HSE06 on r2SCAN geometries run on amorphous InGaO_x (In/Ga = 1/2), In atom (bonded to 6 O; to 5 O without the defect; 2.77 Å from the defect) at an O vacancy (charge +2; the missing O was bonded to 2 Ga; nearest metals Ga at 1.9 Å, Ga at 2.7 Å, Ga at 2.8 Å, In at 2.8 Å and Ga at 3.1 Å) (remark: such values missed their lab check, which had only other elements; a learned potential made the glass) finished: indium-115 quadrupolar coupling C_Q = 124 MHz
RPBE run on As at a Σ = 19 (116)[1-10] symmetric tilt GB in body-centred cubic Mo, one solute atom per 0.61 nm² (remark: only its sign in r2SCAN was checked against measurements) finished: Rice-Wang change in work of separation per solute atom, solute at its most stable site on either fracture surface (negative if embrittling) = -1.49 eV
HSE06 on r2SCAN+rVV10 geometries run on polar orthorhombic (Pca21) HfO2 with La on 6.25% of the cation sites and compensating vacancies on 1.56% of the O sites, clamped to the polar phase's (111) plane at +1% biaxial strain, in its own lowest orientation, one quasi-random Hf30La2O63 cell (remark: not checked against measurements) finished: offset of the highest occupied level from that of the polar Pca2_1 film, aligned at the anions = 0.00 eV, CBM position referenced to the CBM of the polar Pca21 film, using anion alignment = 0.00 eV
RPBE ΔSCF on r2SCAN+rVV10 geometries run on clean, distorted cubic TaN(100) surface, C atom (bonded to 3 H and N; one of 4 alike) of intact adsorbed Zr(NEtMe)4, coverage 0.65 per nm² (remark: not checked against measurements; the thin slab distorts; the surface is metastable, as it has a lower form; the slab is probably too thin, so it may be 0.4 eV off; the hole is probably overscreened in this small cell) finished: core-level C 1s binding-energy shift (relative to C bonded to 3 H and N in gaseous Zr(NEtMe)4, a mean over 4 such atoms, after adding the adsorbate-free surface's work function) = -1.20 eV
HSE06 run on beta-Ga2O3 (space group C2/m), Fe on Ga's site next to Ge on Ga's site, charge +1, spin 5/2, on the Ga site with 4 O at a mean 1.84 Å and the Ga site with 6 O at a mean 2.00 Å, about C1 symmetry, nucleus: O with 2 Ga at 1.84 Å and 1 Fe at 1.96 Å, 1.96 Å from the atom with the most spin finished: isotropic ¹⁷O HFCC = -15.7 MHz, ¹⁷O anisotropic hfi parameter (A∥ − a)/2 = -1.98 MHz, ¹⁷O CQ = 5.80 MHz, quadrupolar asymmetry parameter ηQ = 0.17, local spin population from Voronoi analysis = 0.110 electrons, site-projected net spin of s character (PAW sphere) = 0.009 electrons
r2SCAN on r2SCAN+rVV10 geometries run on bare Ir(111), surface Ir atom (bonded to 9 Ir, and to N of the adsorbate; 0.1 Å above the adsorbate-free surface's top heavy atom; one of 3 alike) beside intact adsorbed W(NtBu)2(NMe2)2, coverage 0.63 per nm² finished: ground-state Bader charge of Ir = 0.14 e, Bader charge of Ir with the core hole (hole charge included) = -0.02 e
ωB97M-V//ωB97X-D3(BJ) run on the gas-phase dissociative electron attachment e⁻ + PtHMe(cod) → PtMe(cod)⁻ (rearranged) + H, cod: 1,5-cyclooctadiene (remark: not checked against measurements) finished: thermochemical threshold at 0 K = 2.31 eV
r2SCAN+rVV10 run on OH/H-terminated Ge(100)-(2×1) (one of each per dimer, all OH on the same side of the dimer row), band of the torsion of CH3 bonded to C (mixed with the skeletal bend at N bonded to two C and Hf; skeletal bend at Hf bonded to three N and O; one mode per cell) at the reacting site after the step O-H* + Hf(NEtMe)4 → O-Hf(NEtMe)3* + HNEtMe, 1.3 nm² cell (remark: the product may have lower forms) finished: relative weight of the specified vibration in the band = 43 %
r2SCAN+rVV10 on rescaled r2SCAN geometries run on VSi2 (space group P6222), P trapped at a vacancy of Si, P next to 5 V and 9 Si, including the vacancy's formation, P taken from P2 gas, removed Si referred to the pure element (remark: not checked against measurements) finished: solution energy without ZPE correction = -1.22 eV, impurity solution energy after r2SCAN zero-point correction = -1.19 eV
r2SCAN on HSE06 geometries run on bixbyite In2O3 (space group Ia-3), Ga on In's site next to Ga on In's site, charge +1, spin 1/2, on the In site with 6 O at a mean 2.18 Å and the In site with 6 O at a mean 2.19 Å, about C1 symmetry, nucleus: Ga with 5 O at 1.90 to 2.06 Å, part of the defect, 2.75 Å from the atom with the most spin (remark: the sign means little, as η is near 1) finished: CQ(⁶⁹Ga) = 13.2 MHz
rev-vdW-DF2 run on Cu(vtms) adsorbed on Al/Cu-terminated θ-CuAl2(101), vtms: vinyltrimethylsilane, SiC5H12 finished: total net Bader charge summed over the adsorbate atoms = -1.64 e, work function change upon adsorption at one adsorbate per 1.41 nm² = -0.30 eV, largest harmonic frequency of the adsorbed species = 3013 cm-1
HSE06 run on HZO (space group Pc), silicon dopant on a hafnium site paired with a nitrogen dopant on an oxygen site, polar orthorhombic phase, Hf and Zr in alternate (001) planes, charge 0, spin 1/2, on the O site with 2 Hf and 1 Zr at a mean 2.11 Å, about C1 symmetry, nucleus: Si with 4 O at 1.68 to 1.98 Å and 1 N at 1.83 Å, part of the defect, 1.83 Å from the atom with the most spin (remark: this charge is never the stable one; the isotropic part lacks core polarization) finished: ²⁹Si Fermi contact term = 41.1 MHz, A_dip(²⁹Si) (A∥ = A_iso + 2A_dip) = 0.85 MHz